Simulation summary

I5 Na4 Tl1 in Immm, No. 71 by MS-B86bl (remark: doubtful) → effective mass of electrons 0.38 mₑ
Zn8Se4TeS3 in R3m by AM05 → effective mass of electrons 0.12 mₑ
ordered Rb₂Al₀.₅InGa₀.₅As₂O in P1, No. 1 by DFT (PBEsol) → effective mass of electrons 0.16 mₑ
ordered W₀.₄Mo₀.₆S₀.₈Se₁.₂ in Cm, No. 8 by r²SCAN+D3(BJ) (remark: doubtful) → effective mass of electrons 0.70 mₑ
As1 Cl6 Li2 Rb1 in R3̄, No. 148 by DFT (r2SCAN) → effective mass of electrons 1.28 mₑ
Ba1 Bi1 Ga1 in P3m1, No. 156 by DFT (PBEsol) (remark: doubtful: the gap is so narrow that the bands may be inverted) → effective mass of electrons 0.31 mₑ
PbBi2S4 in R-3m by BEEF-vdW → effective mass of electrons 0.25 mₑ
Ba3 La2 O9 Y2 in R3, No. 146 by mBEEF → effective mass of electrons 0.69 mₑ
ordered FeSi₀.₈₇₅Ge₀.₁₂₅ in R3, No. 146 by DFT (r2SCAN) (remark: doubtful) → effective mass of electrons 3.36 mₑ
ordered Cs₀.₅K₀.₂₅Rb₀.₂₅CaBi in I4mm, No. 107 by DFT (PBEsol) → effective mass of electrons 0.16 mₑ
ordered Li₃Ba₂Ta₀.₅Nb₀.₅N₄ in C2, No. 5 by DFT (r2SCAN) (remark: doubtful) → effective mass of electrons 1.00 mₑ
Hg1 Pb2 S5 Sn2 in Cm, No. 8 by DFT (PBEsol) → effective mass of electrons 0.25 mₑ
Rb2AgBiCl6 in I4/m by SG4 → effective mass of electrons 0.48 mₑ
MgCd2Cl6 in C2/m, sheet, 2 layers by rVV10 → effective mass of electrons 0.43 mₑ
Ag1 Al2 Na1 Se4 in I4̄, No. 82 by EV93 → effective mass of electrons 0.22 mₑ
ordered MgPbSe₁.₅Te₀.₅ in P1, No. 1 by MS1 (remark: doubtful) → effective mass of electrons 0.30 mₑ
Ca1 Cl6 Cs1 Sb1 in P312, No. 149 by hybrid DFT (HSE06) → effective mass of electrons 1.26 mₑ
kermesite (Sb2OS2) in P-1, sheet, 1 layer by BLYP+D3 → effective mass of electrons 0.81 mₑ
Pt1 S5 Se5 Sn4 in Cm, No. 8, freestanding sheet, number of layers: 1 by r²SCAN+D3(BJ) (remark: doubtful) → effective mass of electrons 0.46 mₑ
Cd2 Hg1 Te6 Zn3 in P31m, No. 157 by DFT (PBEsol) → effective mass of electrons 0.05 mₑ
Ag1 Li5 O4 in C2/m, No. 12 by mBJ → effective mass of electrons 1.13 mₑ
B1 P1 Si2 in I4̄2d, No. 122 by mBEEF (remark: doubtful) → effective mass of electrons 0.31 mₑ
Ge1 Pd1 S2 Te1 in C2/m, No. 12 by DFT (LDA) → effective mass of electrons 0.72 mₑ
Al2 As4 Ba2 Mg1 in C2/m, No. 12 by HSE12 → effective mass of electrons 0.31 mₑ